- monoclinic ZrO2, carbon replacing oxygen, charge +3, spin 1/2, on the O site with 3 Zr at a mean 2.09 Å, about C1 symmetry, nucleus: Zr with 6 O at 2.03 to 2.32 Å and 1 C at 2.48 Å, 2.48 Å from the atom with the most spin: r2SCAN on HSE06 geometries (remark: the isotropic part lacks core polarization; in a test radical the isotropic part was over 25% off the all-electron value) Zr-91 spin-dipolar hyperfine constant A_dip (A∥ = A_iso + 2A_dip) -7.25 MHz